Simulation summary

According to GFN1-xTB (tight binding), GeSi2Sn [P-4m2] ((1,1) superlattice) has a Debye temperature Θ_D from the average sound velocity of 286.2 K.
At the PET-OMAD-S+D3(BJ) (machine-learned potential) level, GeHgS [Pmmn] shows an enthalpy of formation of -0.23 eV/atom.
According to DFT (LDA), LiPSSe [Pm] has a polycrystalline shear modulus in the Voigt-Reuss-Hill approximation of 27.89 GPa, a Hill Young's modulus E_H of 68.48 GPa, a maximum phonon frequency at Γ (simulation cell) of 509.8 1/cm, a Poisson's ratio from the Hill-averaged bulk and shear moduli of 0.228, a longitudinal sound velocity v_l (polycrystalline) of 4.773 km s⁻¹ and a polycrystalline shear wave velocity of 2.835 km s⁻¹.
According to optPBE-vdW, L12 GaPt3 has an electronic density of states near the Fermi level (within about 0.4 eV) of 0.600 states/eV per atom.
At the DFT (LDA) level, GeP4SiZn2 [Pm] ((1,1) superlattice) shows an electronic density of states near the Fermi level (within about 0.4 eV) of 0.153 states/eV per atom.
According to r2SCAN+D3(BJ), ScHBr2 [P63/mmc] has a directionally averaged hole effective mass (harmonic mean) of 1.467 m0.
At the DFT-PBEsol level, MoAs (molybdenum arsenide) [I4_1md] shows an electronic density of states near the Fermi level (within about 0.4 eV) of 0.655 states/eV per atom, a polycrystalline shear modulus in the Voigt-Reuss-Hill approximation of 91.37 GPa, a Hill Young's modulus E_H of 238.5 GPa, a C11 of 323.7 GPa, a C12 of 170.0 GPa and a C13 of 151.2 GPa.
According to DFT-HSE06, BiCs2S4Sb [R3m] ((1,1) superlattice) has a mean atomic volume of 29.9 Å^3/atom.
According to DFT-r2SCAN, intermetallic Ba2Co3Rh3Pb4 [P6/mmm] ((2,2) superlattice) has an electronic density of states near the Fermi level (within about 0.4 eV) of 0.565 states/eV per atom, a spin polarization around the Fermi energy of -28.42 % and a largest local magnetic moment (spin contribution) of 1.467 μB.
At the DFT-PBEsol level, GeIr2P2Si [Pm] ((1,1) superlattice) shows a polycrystalline shear modulus in the Voigt-Reuss-Hill approximation of 120.5 GPa, a Hill Young's modulus E_H of 300.3 GPa, a maximum phonon frequency at Γ (simulation cell) of 482.5 1/cm, a Poisson's ratio from the Hill-averaged bulk and shear moduli of 0.246, a longitudinal sound velocity v_l (polycrystalline) of 6.019 km s⁻¹ and a polycrystalline shear wave velocity of 3.495 km s⁻¹.
According to DFT-HSE06, intermetallic BaCo3Pb2 [P6/mmm] (remark: doubtful: the cell isn't fully relaxed) has a magnetic moment per atom of 1.08 μ_B/atom.
According to HSE06+D3, an isolated sheet of S2Si (bilayer, 180° twist, S above subsurface S) has a calculated band-gap energy of 2.25 eV.
At the Stillinger-Weber (force field) level, Hg5ZnSe2Te4 [P3m1] shows a C44 of 15.32 GPa, a maximum phonon frequency at Γ (simulation cell) of 282.6 1/cm, a Poisson's ratio from the Hill-averaged bulk and shear moduli of 0.341, a longitudinal sound velocity v_l (polycrystalline) of 3.006 km s⁻¹, a polycrystalline shear wave velocity of 1.478 km s⁻¹ and a Debye temperature Θ_D from the average sound velocity of 157.5 K.
According to DFT-PBEsol, ThPbS3 (thorium lead sulfide) [P2_1/m] has a mean atomic volume of 24.8 Å^3/atom.
At the DFT-PBEsol level, NaAgCdSe2 (sodium silver cadmium selenide) [P3m1] shows a calculated band-gap energy of 0.00 eV.
At the DFT-r2SCAN level, Cs3RbK2BiAs [P3m1] (1 + 1 superlattice) shows an enthalpy of formation of -0.46 eV/atom.